Computed values

compound, symmetry, case, theory, remark, result
"Ti(NMe2)4 adsorbed on Si(100)-(2×1), with one OH and one H on each dimer, and every OH on the same side of the row", -, "coverage 0.85 per nm², intact", r2SCAN+rVV10, -, "shortest hydrogen bond donated by surface O-H groups, H···N distance 1.76 Å; largest change in Ti–N bond distance upon adsorption 0.043 Å; largest change in C–N bond distance upon adsorption 0.015 Å"
isolated Cu adatom on Ta(110) with 25% Sb in the top layer, -, -, transition-state theory on PBEsol with r2SCAN+rVV10's prefactor, not checked against measurements; probably depends on the cell's size; the added element's arrangement is assumed, site-to-site jump frequency per path along the easiest direction at 25 °C 12 s⁻¹; site-to-site jump frequency per path along the easiest direction at 100 °C 2200 s⁻¹; site-to-site jump frequency per path along the easiest direction at 250 °C 820000 s⁻¹; site-to-site jump frequency per path along the easiest direction at 400 °C 2.2e+07 s⁻¹
single gas-phase pair of neutral Ar and Ni atoms, -, "lowest electronic state found, spin-unrestricted", scalar-relativistic r2SCAN, -, ⟨S**2⟩ at r = 0.2 Å 2.01; ⟨S**2⟩ at r = 0.25 Å 2.00; ⟨S**2⟩ at r = 0.3 Å 2.01; ⟨S**2⟩ at r = 0.35 Å 2.01; ⟨S**2⟩ at r = 0.4 Å 2.01; ⟨S**2⟩ at r = 0.45 Å 2.01
CoCl2 bulk phase, R-3m, etch reaction CoCl2(s) + CH4(g) → CoCl(CH3)(g) + HCl(g), rev-vdW-DF2//r2SCAN+rVV10, only r2SCAN+rVV10 has a lab check's verdict, overall reaction energy per atom removed 3.78 eV